Computed values

PBEsol on HSE06 geometries gives Os on Al's site in wurtzite AlN (space group P63mc) (charge 0, spin 1/2, about Cs symmetry, nucleus: Al with 4 N at 1.85 to 1.89 Å, 3.26 Å from the atom with the most spin, mean of 2 alike) a ²⁷Al quadrupolar coupling constant of -2.37 MHz and an atomic spin population (Voronoi partitioning) of 0.022 electrons.